Calculations on V_{Al}-Zn_{Al} in sapphire (aluminum oxide) (charge -2, spin 1, about C1 symmetry, nucleus: Zn with 6 O at 1.93 to 2.20 Å, part of the defect, 3.75 Å from the atom with the most spin) with DFT-HSE06 yield a quadrupole coupling eQVzz/h of ⁶⁷Zn of 16.7 MHz, a field-gradient asymmetry η of 0.11, a net spin on the atom (in its Voronoi cell) of 0.021 electrons, a net s spin on the atom (in its PAW sphere) of -0.006 electrons, a net p spin on the atom (in its PAW sphere) of -0.005 electrons and a net d spin on the atom (in its PAW sphere) of 0.031 electrons.